r²SCAN gives BaCoNiAs$_{2}$ [I-4m2, tetragonal] (remark: without LO-TO splitting) a highest zone-center phonon of 249 cm-1.

HISS predicts that SrAg$_{5}$ [F-43m, cubic] (at 2 gigapascals) (remark: without LO-TO splitting) has a highest zone-center phonon of 217 cm-1.

r²SCAN gives RbO$_{2}$Cl [Cmcm, orthorhombic] (+5.4% [001]/[100] shear strain) (remark: without LO-TO splitting) a highest zone-center phonon of 829 cm-1.

GGA-PBEsol gives PbBe$_{7}$S$_{5}$Se$_{3}$ [P3m1, trigonal] (remark: doubtful: differences from other cells or methods may come from unequal k-meshes, smearings or other settings; without LO-TO splitting) a highest zone-center phonon of 609 cm-1.

PET-OMAD-S (machine-learned potential) predicts that Ru$_{5}$Pt$_{3}$ [P-6m2, hexagonal] (remark: without LO-TO splitting) has a highest zone-center phonon of 266 cm-1.

r²SCAN predicts that ScGaAlN$_{3}$ [Imm2, orthorhombic] (at 2.5 gigapascals) (remark: without LO-TO splitting) has a highest zone-center phonon of 661 cm-1.

r²SCAN gives LaMnGe [P4/nmm, tetragonal] (remark: doubtful: it relaxed to a cell whose proportions differ from the given one's by over 8%; without LO-TO splitting) a highest zone-center phonon of 199 cm-1.

PET-OMAD-S (machine-learned potential) predicts that LuScIn2N4 [I4/mmm] (at 8 GPa) (remark: without LO-TO splitting) has a highest zone-center phonon of 528 cm-1.

GGA-PBEsol predicts that Mn5Ni [P-62m] (remark: without LO-TO splitting) has a highest zone-center phonon of 303 cm-1.

PET-OMat-S (machine-learned potential) predicts that Cd5ZnS5Te [Cm] (remark: without LO-TO splitting) has a highest zone-center phonon of 308 cm-1.

HSE06+D3(BJ) predicts that diphosphorus trisulfide [Pnma, orthorhombic] (remark: without LO-TO splitting) has a highest zone-center phonon of 553 cm-1.

GGA-PBEsol gives AlB$_{2}$PAs$_{2}$ [Imm2, orthorhombic] (+1.2% uniaxial deformation along [010]) (remark: without LO-TO splitting) a highest zone-center phonon of 694 cm-1.

PET-OMAD-S (machine-learned potential) predicts that Mg2Pb3S4Se [R3m] (remark: without LO-TO splitting) has a highest zone-center phonon of 331 cm-1.

PET-MAD-S 1.6 (machine-learned potential) predicts that V$_{2}$WGe$_{2}$Si$_{4}$ [C222, orthorhombic] (remark: without LO-TO splitting) has a highest zone-center phonon of 450 cm-1.

N12-SX gives Ag$_{2}$GaBO$_{4}$ [I-4, tetragonal] (remark: without LO-TO splitting) a highest zone-center phonon of 899 cm-1.

GGA-PBEsol gives Sb$_{4}$GaNAs$_{4}$ [I-4, tetragonal] (using the In$_{4}$GaNAs$_{4}$ cell parameters) (remark: without LO-TO splitting) a highest zone-center phonon of 340 cm-1.